Calculated properties

GaBNP in #156 by HSE06 => computed direct band gap 1.443 eV